DFT results

r2SCAN gives Rh_i× in hexagonal La6RhZn2 [No. 189] (27-atom simulation cell) a maximum displacement of a host atom from its unrelaxed position of 1.326 Å.
PBEsol predicts that monoclinic copper(II) molybdate [No. 15] has a degree of spin polarisation around EF of -9.52 % and a maximum atom-resolved spin moment of 0.498 Bohr magnetons.
r2SCAN gives the (100) face of orthorhombic dicobalt germanide [No. 62] (thickness t = 9.9 Å) a vacuum work function of 4.6 eV.
rev-vdW-DF2 gives a two-dimensional crystal of monoclinic Zr2TaSe5Te [No. 8] (1-layer slab) an average DOS within approximately ±0.2 eV of the Fermi level of 0.396 states/eV per atom.
LDA gives the (010) surface of RuIrO4 [Cmmm] (9.5 Å film) (remark: doubtful: it includes the strain energy of another functional's geometry) a γ_surf of 1.9 J/m².
OFR2 gives Ge_S in zincblende cadmium sulphide [No. 216] (substituted fraction x = 1/16) (remark: doubtful: it includes the strain energy of another functional's geometry) a substitution energy of 4.0 eV.
LDA predicts that NaAlSi [P4/nmm] has a formation enthalpy of -0.1 eV/atom.
MACE-MPA-0 (machine-learned potential) gives the (001) face of tetragonal TaNi4P2 [No. 136] (thickness t = 5.2 Å) a γ_surf of 1.9 J/m².
r2SCAN+SOC predicts that Ti_Zr (8-fold site) in hexagonal Zr5Pb3 [No. 193] (substituted fraction x = 1/20) (remark: doubtful: it includes the strain energy of another functional's geometry) has a substitution energy of 0.3 eV.
r2SCAN gives orthorhombic Sr4PtPd5P6 [No. 71] an average DOS within approximately ±0.4 eV of the Fermi level of 0.339 states/eV per atom.
PBEsol gives tetragonal LaNiAgSi2 [No. 129] (remark: without LO-TO splitting) a highest optical phonon frequency at Γ of 336 cm⁻¹.
optPBE-vdW gives the (010) surface of RhPtGe2 [Pmn21] (16.6 Å film) an average DOS within approximately ±0.2 eV of the Fermi level of 0.430 states/eV per atom.